First-principles data

CdI2-type HfSe₂, +1.5% biaxial strain in the (0001) plane | PBE+D3(BJ) | theoretical bandgap energy 0.30 eV [expt.: HfSe2 (P-3m1): band gap 1.13 eV (n-type)]
Ti6ZnSn [P-6m2] | PBE | theoretical bandgap energy 0.00 eV